Relaxed structures from a DFT study of C on Si's site next to Ge on Si's site in SiC (P63mc); 4H polytype, on the Si site with 4 C at 1.89 to 1.90 Å and the Si site with 4 C at 1.88 to 1.89 Å

They can include metastable forms, forms that only their symmetry keeps from distorting, and reference structures, such as a clean host or a free molecule. Many lattices were held, and may come from another functional. Learned potentials proposed many of the starting structures, and made any amorphous part.

A supercell with the defect (81 C, 1 Ge and 78 Si atoms), relaxed in r2SCAN:
160
Lattice="-6.1558 10.6622 0 7.6948 -2.6655 -10.0772 -12.3116 -5.3311 0" pbc="T T T"
Si 0.049 -5.348 -10.051
Si 1.577 -2.694 -10.052
Si 4.58 -2.703 -10.07
Si 3.081 0.003 -10.076
Si -7.698 2.665 -10.075
Si -4.601 2.716 -10.069
Si -1.551 2.712 -10.069
C -3.075 5.331 -10.054
Si -0.052 5.317 -10.07
C -3.072 5.33 -8.381
C -6.155 -5.333 -8.19
C -3.075 -5.332 -8.19
C -7.693 -2.663 -8.191
C -4.615 -2.666 -8.19
C -1.537 -2.664 -8.19
C 1.539 -2.659 -8.177
C 4.616 -2.663 -8.188
C -9.237 0 -8.189
C -6.155 0.005 -8.19
C -3.078 0 -8.189
C 0 0 -8.188
C 3.08 0.002 -8.188
C -10.774 2.666 -8.188
C -7.697 2.666 -8.187
C -4.616 2.667 -8.187
C -1.538 2.664 -8.188
C 1.54 2.665 -8.189
C -6.16 5.329 -8.174
C 0.001 5.33 -8.189
Si -4.616 -6.219 -7.557
Si -6.156 -3.555 -7.561
Si -3.073 -3.556 -7.561
Si -0.001 -3.552 -7.554
Si -7.694 -0.886 -7.559
Si -4.617 -0.887 -7.559
Si -1.54 -0.889 -7.556
Si 1.54 -0.885 -7.554
Si 4.617 -0.888 -7.556
Si -9.236 1.777 -7.556
Si -6.157 1.782 -7.558
Si -3.079 1.776 -7.558
Si 0 1.778 -7.56
Si 3.078 1.779 -7.559
Si -1.553 4.45 -7.604
Si 1.537 4.441 -7.559
Si -4.6 4.452 -7.601
Si -3.077 7.092 -7.602
Si -0.002 7.108 -7.56
Si -7.696 4.441 -7.55
C -7.693 -6.217 -5.658
C -9.236 -3.554 -5.665
C -6.156 -3.554 -5.665
C -3.073 -3.557 -5.671
C -10.775 -0.889 -5.664
C -7.694 -0.887 -5.661
C -4.619 -0.888 -5.664
C -1.541 -0.889 -5.659
C 1.539 -0.887 -5.662
C -12.311 1.778 -5.667
C -9.234 1.778 -5.661
C -6.156 1.785 -5.665
C -3.08 1.771 -5.661
C -0.002 1.778 -5.664
C -10.772 4.445 -5.659
C -7.698 4.444 -5.654
C -1.553 4.449 -5.692
C -4.603 4.453 -5.691
C -6.161 7.112 -5.659
C -3.078 7.096 -5.691
Si -4.609 -2.669 -5.058
Si -0.006 5.331 -5.051
Si -6.151 -5.326 -5.029
Si -7.697 -2.668 -5.042
Si -1.544 -2.664 -5.03
Si -9.234 0 -5.038
Si -6.154 0.007 -5.041
Si -3.081 -0.007 -5.03
Si -0.001 0.001 -5.038
Si 3.078 0.001 -5.037
Si -10.773 2.666 -5.039
Si -7.696 2.667 -5.034
Si -4.613 2.673 -5.05
Si -1.543 2.669 -5.05
Si 1.538 2.666 -5.039
Si -9.237 5.335 -5.028
Si -6.151 5.332 -5.048
Si -3.076 5.334 -5.046
Si -4.615 7.994 -5.049
Si -1.54 7.994 -5.049
C -7.738 -2.696 -3.159
C -4.562 -2.696 -3.195
C -12.314 -0.003 -3.158
C -0.003 -0.002 -3.151
C -6.152 0.054 -3.159
C -13.85 2.669 -3.155
C -10.774 2.666 -3.15
C -4.612 2.679 -3.156
C -1.542 2.664 -3.155
C -6.152 5.33 -3.155
C -3.074 5.336 -3.155
C -4.617 7.994 -3.155
C -9.239 -5.338 -3.149
C -10.778 -2.667 -3.149
C -9.232 -0.002 -3.149
C -3.084 -0.014 -3.133
C -7.7 2.671 -3.144
C -12.303 5.343 -3.132
C -9.238 5.334 -3.131
C -7.699 7.997 -3.133
Si -7.704 -4.453 -2.513
Si -10.776 -4.445 -2.519
Si -12.314 -1.781 -2.522
Si -9.237 -1.781 -2.518
Ge -6.123 -1.795 -2.476
Si -3.099 -1.801 -2.487
Si -13.847 0.893 -2.523
Si -10.772 0.887 -2.523
Si -7.695 0.895 -2.517
Si -4.612 0.905 -2.517
Si -1.545 0.88 -2.52
Si -15.393 3.55 -2.521
Si -12.307 3.563 -2.519
Si -9.237 3.559 -2.515
Si -6.155 3.556 -2.521
Si -3.074 3.56 -2.523
Si -7.691 6.217 -2.514
Si -4.615 6.219 -2.522
Si -10.763 6.251 -2.487
Si -6.16 8.883 -2.52
C -10.777 -4.447 -0.624
C -12.304 -1.787 -0.625
C -9.191 -1.781 -0.622
C -13.841 0.9 -0.626
C -10.766 0.888 -0.626
C -7.674 0.863 -0.622
C -4.616 0.895 -0.622
C -1.559 0.857 -0.625
C -15.4 3.554 -0.625
C -12.295 3.588 -0.624
C -9.244 3.577 -0.621
C -6.153 3.554 -0.625
C -3.072 3.557 -0.626
C -13.854 6.218 -0.618
C -7.69 6.216 -0.621
C -4.617 6.219 -0.626
C -10.772 6.416 -0.554
C -9.406 8.786 -0.553
C -6.193 8.881 -0.624
C -5.979 -1.877 -0.481
Si -10.754 -2.671 -0.001
Si -15.384 0.006 -0.002
Si -12.308 -0.003 -0.002
Si -9.223 -0.003 0
Si -1.542 2.65 -0.002
Si -13.846 2.683 -0.001
Si -10.772 2.671 0
Si -7.691 2.665 0
Si -6.155 5.33 0.001
Si -4.635 7.995 0
Si -6.165 10.656 0
